DFT results

Pca2_1 Hf₀.₅Zr₀.₅O₂ (100) slab in vacuum (6 cation layers), c as the polar axis, Hf layers alternating with Zr layers, each surface carrying 1 adsorbed NH₃ per 26 Å² | r²SCAN+rVV10 (remark: not checked against measurements; the bare film is only metastable; sensitive to the arrangement of H) | change in ionisation energy from the bare film (from the bulk band edge, mean of both faces) -1.18 eV
Pca2_1 ZrO₂ (101) slab in vacuum (6 cation layers), P ∥ c, OH⁻(ads) on the P+ face and H⁺(ads) on the P− face, 1 of each per 37 Å² cell | r²SCAN+rVV10 (remark: not checked against measurements; the bare film is only metastable; sensitive to the arrangement of H) | change in ionisation energy from the bare film (from the bulk band edge, mean of both faces) -0.30 eV
a free-standing (100) film of 6 cation layers cut from antipolar orthorhombic (Pbca) HfO2, indexed on a 10.0 × 5.2 × 5.0 Å cell, with 2 H2O taken up on each face per 26 Å² cell | r²SCAN+rVV10 (remark: not checked against measurements; the bare film is only metastable; sensitive to the arrangement of H) | change in ionisation energy from the bare film (from the bulk band edge, mean of both faces) -0.60 eV